| formula | symmetry | system | functional | remark | surface energy [J/m²] |
|---|---|---|---|---|---|
| Ti<sub>5</sub>InBi<sub>2</sub> (1 0 1) | No. 140 | 12.0 Å thick | DFT (LDA) | doubtful: it includes the strain energy of another functional's geometry | 1.5 |